Compound	Symmetry	Case	experimental value	Functional	Result
BBi₂O₅	No. 36	-	-	r2SCAN+rVV10	density 8.41 g/cm³; cohesive energy 4.85 eV/atom; states at Fermi level 0.26 per eV per atom
Au₂Mg₃Sc	No. 26	-	-	r²SCAN	density 7.18 g/cm³; energy above competing phases 10 meV/atom; cohesive energy 3.24 eV/atom; states at Fermi level 0.51 per eV per atom
As₂O₆Sr	No. 193	-	-	r²SCAN	density 4.94 g/cm³; energy above competing phases -94 meV/atom; cohesive energy 4.67 eV/atom
GaRhY	No. 62	-	-	r²SCAN	density 7.69 g/cm³; energy above competing phases -44 meV/atom; cohesive energy 5.08 eV/atom; states at Fermi level 0.57 per eV per atom
CaZn2Sb2	P-3m1	-	-	r²SCAN	density 5.40 g/cm³; energy above competing phases -43 meV/atom; cohesive energy 2.59 eV/atom
Ga₄Sb₂SeSn	No. 82	-	-	r²SCAN	density 5.35 g/cm³; energy above competing phases 56 meV/atom; cohesive energy 3.01 eV/atom
InS₂Ta	No. 187	-	-	r2SCAN+rVV10	density 7.28 g/cm³; energy above competing phases -39 meV/atom; cohesive energy 5.27 eV/atom; states at Fermi level 0.33 per eV per atom
ψ-Au₃In₂	-	-	-	vdW-DF-cx	density 13.07 g/cm³; energy above competing phases 40 meV/atom; states at Fermi level 0.27 per eV per atom
Ba₂Cu₂Se₅Th	No. 12	-	-	r2SCAN+rVV10	density 6.50 g/cm³; energy above competing phases -17 meV/atom; cohesive energy 4.94 eV/atom
C₃SiZr₄	No. 63	-	-	r²SCAN	density 6.21 g/cm³; energy above competing phases 120 meV/atom; cohesive energy 7.16 eV/atom; states at Fermi level 0.15 per eV per atom
Ag₂GeHgSe₂Te₂	No. 5	-	-	r²SCAN	density 6.43 g/cm³; energy above competing phases 24 meV/atom; cohesive energy 2.64 eV/atom
La₃N₂Sb	No. 59	-	-	r²SCAN	density 6.37 g/cm³; energy above competing phases 13 meV/atom; cohesive energy 5.54 eV/atom
Pd4GaSn	Pnma	-	-	r²SCAN	density 10.60 g/cm³; energy above competing phases 20 meV/atom; cohesive energy 4.32 eV/atom; states at Fermi level 0.33 per eV per atom
AsSc₄Te₃	No. 194	-	-	r²SCAN	density 5.46 g/cm³; energy above competing phases 3 meV/atom; cohesive energy 4.67 eV/atom; states at Fermi level 0.55 per eV per atom
AgAlSe₄Sn	No. 82	-	-	r2SCAN+rVV10	density 5.06 g/cm³; energy above competing phases 14 meV/atom; cohesive energy 3.61 eV/atom
InNb₃O₉	No. 11	-	-	r²SCAN	density 5.70 g/cm³; energy above competing phases 63 meV/atom; cohesive energy 6.29 eV/atom
orthorhombic N₄Zr₃	-	spin polarization neglected	N4Zr3 (phase not stated): density = 5.9 g/cm³	r2SCAN+rVV10	density 6.67 g/cm³; cohesive energy 7.12 eV/atom
AuBa₂Ir	No. 11	-	-	r²SCAN	density 8.46 g/cm³; energy above competing phases 37 meV/atom; cohesive energy 4.17 eV/atom; states at Fermi level 0.72 per eV per atom
Hf2GeAs3	P-4m2	-	-	r²SCAN	density 9.74 g/cm³; energy above competing phases 20 meV/atom; cohesive energy 4.99 eV/atom; states at Fermi level 0.31 per eV per atom
BiGa₄Sb₃	No. 215	-	-	r2SCAN+rVV10	density 6.07 g/cm³; energy above competing phases 5 meV/atom; cohesive energy 3.03 eV/atom; states at Fermi level 0.00 per eV per atom
double perovskite BiNdO₆Sr₂	-	-	-	HSE	density 6.71 g/cm³; energy above competing phases -23 meV/atom
Mg₆Pd	No. 63	-	-	r²SCAN	density 2.91 g/cm³; energy above competing phases 6 meV/atom; cohesive energy 2.30 eV/atom; states at Fermi level 0.35 per eV per atom
ordered Cd₀.₅Zn₀.₅GeAs₂	No. 82	-	-	r²SCAN	density 5.41 g/cm³; energy above competing phases 10 meV/atom; cohesive energy 2.90 eV/atom
RbNdTe4	P4/nbm	-	-	r²SCAN	density 5.49 g/cm³; energy above competing phases -3 meV/atom
Hg₂P₄PbSi	No. 82	-	-	r²SCAN	density 6.59 g/cm³; energy above competing phases 107 meV/atom; cohesive energy 2.72 eV/atom
ferrite (Fe)	-	-	density = 7.87 g/cm³ (α, bcc, 298 K), cohesive energy = 4.2 eV per atom (bcc)	r2SCAN+rVV10	density 7.98 g/cm³; energy above competing phases 0 meV/atom; cohesive energy 4.93 eV/atom; states at Fermi level 0.72 per eV per atom
AgZn2InS4	I-4	-	-	r²SCAN	density 4.57 g/cm³; energy above competing phases 13 meV/atom; cohesive energy 3.27 eV/atom
BiO₄Sr₂	No. 55	-	-	r²SCAN	density 6.57 g/cm³; energy above competing phases 41 meV/atom; cohesive energy 4.72 eV/atom; states at Fermi level 0.29 per eV per atom
V8Ga	I4/mmm	-	-	r²SCAN	density 6.49 g/cm³; energy above competing phases 35 meV/atom; cohesive energy 4.54 eV/atom; states at Fermi level 0.97 per eV per atom
MnNiO₆Sb₂	No. 15	-	-	r2SCAN+U	density 6.34 g/cm³; energy above competing phases 198 meV/atom
Ag₂O₇Ra₄	No. 14	-	-	r2SCAN+U	density 8.51 g/cm³; energy above competing phases -17 meV/atom
InY₂	No. 194	-	-	r2SCAN+rVV10	density 5.77 g/cm³; energy above competing phases -6 meV/atom; cohesive energy 4.28 eV/atom; states at Fermi level 0.59 per eV per atom